Calculated properties

formula, space group, system, method, volume [Å³ per atom]
TaZrC2, I41/amd, -, PBEsol, 11.7
ScInN2, P3m1, -, PBEsol, 14.7
MoPdSi2, P4/mmm, -, PET-OMat-S (machine-learned potential), 14.2
wurtzite magnesium selenide, -, P = 3 GPa, PET-OMat-S (machine-learned potential), 25.4